Simulation summary

Be4S3O (P-43m) by r2SCAN+D4 → static dielectric constant 8.4
TbY2AuZn2 (P-3m1) by HSE12 → volume 23.3 Å3/atom
Cs3RbMg4Bi4 (I4mm) by MACE-MPA-0 (machine-learned potential) → bulk modulus 17 GPa
Sc3Zr (Pm-3m) by SOGGA (remark: without LO-TO splitting) → top zone-centre optical mode 210 1/cm
VCoGe (P6_3/mmc), -1.6% (0001) biaxial strain by PET-OMAD-S (machine-learned potential) (remark: without LO-TO splitting) → top zone-centre optical mode 325 1/cm
KBO2 (I-42d) by GGA-PBEsol → mean clamped-ion dielectric constant 3.117, polarization-averaged long-wavelength refractive index 1.766, n_e − n_o -0.009; vs experiment: KBO2 (R-3c): refractive index 1.45 (at 589 nm, least principal value)
CsNa2CuS2 (I4/mmm) by LDA → volume 25.9 Å3/atom
Ag2CuAl (P4mm) by LDA → enthalpy of formation -0.10 eV/atom